Simulation summary

Hydrogen in an interstitial position complexed with silicon on the carbon site in 4H-SiC in P63mc (C site with quasi-cubic stacking, spin magnetic moments of 1 μB in the 0 charge state and 0 μB in the -1 charge state, with the 0 state in a metastable atomic configuration) was studied in DD-r2SCAN (remark: one charge is never the lowest (negative U)), where its (0/-) charge transition level above the VBM equals 1.62 eV and its (0/-) charge transition level below the CBM equals 1.89 eV. A hafnium-on-aluminum substitution in wurtzite AlN (M_tot = 1 μ_B at q = 0, M_tot = 2 μ_B at q = -1) was studied in DD-r2SCAN (remark: the spin is unsure), where its (0/-) charge transition level above the VBM equals 5.98 eV and its (0/-) charge transition level below the CBM equals 0.66 eV. Within HSE06 on r2SCAN geometries, interstitial Sn in amorphous HfO2 (ensemble mean over amorphous models, lowest-energy site in each) (remark: not checked against measurements; a learned potential made the glass) is found to have a (4+/2+) charge transition level above the VBM of 2.34 eV and a (2+/0) charge transition level above the VBM of 3.85 eV. Within HSE06 hybrid DFT, a chlorine-on-arsenic substitution in luzonite Ga3AlAs4 (chemically ordered alloy) is found to have a (2+/0) charge transition level above the VBM of 1.18 eV and a (2+/0) charge transition level below the CBM of 0.49 eV. Within HISS, a gallium vacancy complexed with a calcium-on-gallium substitution in monoclinic Ga2O3 (on two Ga sites with 4 and 6 O neighbours (mean bond lengths 1.84 and 2.00 Å, respectively), total moment 2 μB at q = +2 and 1 μB at q = +1, metastable geometry at q = +2 and +1) (remark: one charge is never the lowest (negative U); the same atoms are lower as another defect; may be a broken-symmetry spin state; this method missed its lab check) is found to have a (2+/+) charge transition level above the VBM of 0.59 eV and a (2+/+) charge transition level below the CBM of 4.80 eV. Within r2SCAN+rVV10, In_Se point defect in suspended monolayer 1T-PtSe2 (remark: an unsure charge correction; such values missed their lab check) is found to have a (-/2-) charge transition level above the VBM of 2.19 eV, a (-/2-) charge transition level below the CBM of -0.62 eV and a (-1/-2) transition level referenced to vacuum of -3.76 eV. An erbium-on-germanium substitution in Ge4SeS3 in P-1 (alloy with ordered site occupancy, 2i crystallographic site with 3 adjacent sulfur atoms, 2.44 Å away on average) was studied in DD-RSH-CAM + a hydrogenic model with r2SCAN's band mass (remark: this method missed its lab check; 4f levels left out), where its (+/0) charge transition level above the VBM equals 1.54 eV and its (+/0) charge transition level below the CBM equals 0.03 eV. Within HISS, interstitial C in monoclinic ZrO2 in P21/c (net spin 1 μB at charge -3 and 0 μB at charge -4, in a metastable form at charge -3) (remark: one charge is never the lowest (negative U); the same atoms are lower as another defect; this method missed its lab check) is found to have a (3-/4-) charge transition level above the VBM of 4.17 eV and a (3-/4-) charge transition level below the CBM of 1.97 eV. Within DD-r2SCAN, a platinum-on-titanium substitution in rutile (TiO2) (M_tot = 0 μ_B at q = 0, M_tot = 1 μ_B at q = -1) (remark: depends on the cell's size) is found to have a (0/-) charge transition level above the VBM of 2.85 eV and a (0/-) charge transition level below the CBM of 0.63 eV. A rhodium-on-arsenic substitution in monoclinic As2Se3 in P21/c (4e position, CN = 3 (Se), average neighbour distance 2.42 Å) was studied in G0W0 from r2SCAN + r2SCAN+rVV10 relaxation energies (remark: less sure for a partly filled d or f shell; a charge may not be stable; an unsure finite-size correction; not converged with the cell's size; not checked against measurements), where its (3-/4-) charge transition level above the VBM equals 2.03 eV. a vacancy of Mo beside O on Te's site in free-standing monolayer 2H-MoTe2 was studied in r2SCAN+rVV10 (remark: such values missed their lab check), where its (+/0) charge transition level above the VBM equals 0.00 eV, its (+/0) charge transition level below the CBM equals 1.17 eV, its (+1/0) transition level referenced to vacuum equals -5.08 eV, its (0/-) charge transition level above the VBM equals 0.66 eV, its (0/-) charge transition level below the CBM equals 0.51 eV and its (0/-1) transition level referenced to vacuum equals -4.41 eV. Ca on Al's site next to interstitial Cu in alpha-Al2O3 in R-3c (in its lowest form at each charge) was studied in DD-r2SCAN (remark: not checked against measurements), where its (+/0) charge transition level above the VBM equals 4.45 eV, its pressure coefficient of the (+1/0) charge transition level with respect to the valence band edge equals -9 meV/GPa and its pressure coefficient of E_C − ε(+1/0) equals 59 meV/GPa. A sodium-on-aluminum substitution in Al4Sb3As in P-43m (chemically ordered alloy) was studied in DD-RSH-CAM (remark: not converged with the cell's size; spin-orbit coupling matters here, and is left out), where its (0/-) charge transition level above the VBM equals 0.32 eV and its (0/-) charge transition level below the CBM equals 1.16 eV. P on Ge's site next to P on Ge's site in diamond-cubic Ge in Fd-3m (net spin 0 μB at charge +2 and 1 μB at charge +1) was studied in HSE06 hybrid DFT (remark: the pair isn't bound at some charges), where its (2+/+) charge transition level above the VBM equals 0.22 eV and its (2+/+) charge transition level below the CBM equals 0.57 eV. A selenium-on-oxygen substitution in ordered inverse spinel Zn2SnO4 in P4122 (occupying Wyckoff position 8d, a site with 3 Zn and 1 Sn contacts averaging 2.04 Å) was studied in G0W0 from r2SCAN + r2SCAN relaxation energies (remark: an unsure finite-size correction; the host's gap may be too narrow; not converged with the cell's size; not checked against measurements), where its (4+/2+) charge transition level above the VBM equals 0.80 eV. an additional Sr atom dissolved in a-SiC:H (42% H) (ensemble mean over amorphous models, lowest-energy site in each) was studied in DD-PBE0 on r2SCAN geometries (remark: not checked against measurements; the glass is a bond-switching model; a charge between them is left out, as it didn't stay on the guest), where its (2+/0) charge transition level above the VBM equals 1.75 eV.